DFT results

Compound  Space group  System  Method  Result
Ca16PdSi7O32  Cm  -  hybrid DFT (HSE06)  computed band gap 2.0 eV
Hf2N3Sc  P-3m1  -  revTPSS  energy of formation -1.9 eV per atom
BiNi2SbSr  P2_1/m  -  DFT (r2SCAN)  energy of formation -0.5 eV per atom
BiCaClO2  P2_1/m  -  DFT (r2SCAN)  energy of formation -2.2 eV per atom
Sc3Hf5N8  R-3m  -  DFT (r2SCAN)  volume 11 Å³ per atom
beta-Bi2O3  -  -  HSEsol  net moment 0.0 μB per atom
O6SrTa2  Pnma  -  DFT (r2SCAN)  mean energy of the longitudinal polar phonons 75 meV
InS3Y  Pnma  -  hybrid DFT (HSE06)  computed least direct gap 2.60 eV; computed band gap with spin-orbit coupling 2.59 eV
C3Ta4  R3m  -  DFT (r2SCAN)  bulk modulus 299 GPa
Fe2Ni3(20-1)  C2/m  -  DFT (r2SCAN)  surface energy 2.5 J/m²
Hf3NZr6(110)  Cmc2_1  -  DFT (r2SCAN)  work function 3.6 eV
CaPPt3(101)  P4/nmm  -  DFT (r2SCAN)  work function 4.4 eV
BMn2Pd6  P4/mmm  -  DFT (r2SCAN)  largest atomic moment 4.31 μB; magnetisation 0.83 T; size of the spin polarisation at Fermi level 32 %; lead of parallel spins over the best other order 29 meV per magnetic atom
CuGd2RbS4  Cmcm  -  DFT (r2SCAN)  computed band gap 1.2 eV
RbC3O3  C2/m  -  DFT (r2SCAN)  energy of formation -1.0 eV per atom
Zr2Pd  I4/mcm  -  r2SCAN+rVV10  net moment 0.0 μB per atom
Au3CsK2Sb2  R-3m  -  r2SCAN+rVV10  bulk modulus 24 GPa
beta-GaSe  P63/mmc  -  G0W0 from r2SCAN  computed excess of the least direct gap over the band gap by G0W0, before the exciton 0.00 eV
YRh4Ga3  P4/mmm  -  DFT (r2SCAN)  bulk modulus 175 GPa
Mg7O16PdV8  P-1  -  hybrid DFT (HSE06)  density 4.99 g/cm³; energy above competing phases 143 meV/atom
CoNTi3  Cmcm  -  DFT (r2SCAN)  energy of the cheapest swap of two unlike atoms 3.37 eV
Pd3S4(0001)  R-3m  slab: large  r2SCAN+rVV10  adsorption energy of OOH by the try's functional 4.063 eV
Fe2O9P2Sr  Pnma  -  r2SCAN+U  largest atomic moment 4.03 μB; magnetisation 0.00 T; lead of parallel spins over the best other order -83 meV per magnetic atom
β-CsBiS2  P21/c  (110) surface  r2SCAN+rVV10  surface energy 0.3 J/m²